DFT results

Within HSE06, GaNbO4 (space group P2/c) is found to have a lattice constant a of 4.604 Å, a lattice constant b of 5.574 Å, a lattice constant c of 4.942 Å, a density of 5.936 g/cm³, a mean distance to the nearest neighbour of 1.913 Å and a mean distance from Nb to its 6 nearest neighbours of 1.992 Å.

Within PBEsol, substitutional Al on the Cd site (Al_Cd) in triclinic Sn3CdPb2S6 (space group P-1, #2) (1 out of 4) is found to have a lattice constant a of 4.088 Å, a lattice constant b of 8.159 Å, a lattice constant c of 9.098 Å, a mean distance from the doped site to its 6 nearest neighbours of 2.537 Å and a change in volume per atom of -0.846 %.

hexagonal ScYCS (space group P63mc, #186) was studied in HSE06, where its lattice constant a equals 3.573 Å, its lattice constant c equals 12.39 Å, its density equals 4.312 g/cm³, its mean distance to the nearest neighbour equals 2.482 Å and its shortest distance between two atoms equals 2.392 Å.

Within r2SCAN, Mo substituting for Ti in TiNbSi2As2 (space group P4mm) (1 in 4) is found to have a lattice constant a of 3.479 Å, a lattice constant c of 7.851 Å, a mean distance from the doped site to its 9 nearest neighbours of 2.653 Å and a change in volume per atom of -0.549 %.

F substituting for C (site 2 of 2) in Ta4AlC3 (space group P63/mmc) (4.17% F) was studied in r2SCAN, where its lattice constant a equals 3.119 Å, its lattice constant c equals 24.37 Å, its mean distance from the doped site to its 6 nearest neighbours equals 2.430 Å and its change in volume per atom equals 0.505 %.

Within r2SCAN, substitutional Te on the Ta site (Te_Ta) in orthorhombic ditantalum pentoxide (Ta2O5) (space group Cmmm, #65) (25% Te substitution) is found to have a lattice constant a of 3.890 Å, a lattice constant b of 13.05 Å, a lattice constant c of 3.865 Å, a mean distance from the doped site to its 6 nearest neighbours of 2.034 Å and a change in volume per atom of 1.581 %.

Within PBEsol, tetragonal Fe4TaHf5 (space group P4/mmm, #123) is found to have a lattice constant a of 3.108 Å, a lattice constant c of 16.34 Å, a density of 13.65 g/cm³, a mean distance to the nearest neighbour of 2.713 Å and a shortest distance between two atoms of 2.683 Å.

rhombohedral Sb (space group R-3m) was studied in PBEsol, where its lattice constant a equals 4.319 Å and its lattice constant c equals 11.06 Å. In the lab, it shows a = 4.31, c = 11.25 Å (rhombohedral).

Within r2SCAN, Y2PdGa2 (space group C2/m) is found to have a lattice constant a of 10.62 Å, a lattice constant b of 4.315 Å, a lattice constant c of 10.53 Å and a β of the conventional cell of 117.3 °.

Within r2SCAN, hexagonal V2SiN2S2 (space group P-6m2, #187) is found to have a lattice constant a of 3.007 Å and a lattice constant c of 10.31 Å.

Substitutional Lu on the Sn site (Lu_Sn) in hexagonal Sn3Ti5 (space group P63/mcm, #193) (1 out of 12) was studied in r2SCAN, where its lattice constant a equals 8.067 Å, its lattice constant c equals 5.414 Å, its mean distance from the doped site to its 11 nearest neighbours equals 2.947 Å and its change in volume per atom equals 0.699 %.

Within r2SCAN, substitutional Sb on the Se site (Sb_Se) (next to 2 Cd, 1 Hg and 1 Zn) in orthorhombic Zn2Hg3Cd3Se8 (space group Cmm2, #35) (1 out of 16) is found to have a lattice constant a of 8.478 Å, a lattice constant b of 8.543 Å, a lattice constant c of 12.25 Å, a mean distance from the doped site to its 4 nearest neighbours of 2.708 Å and a change in volume per atom of 1.107 %.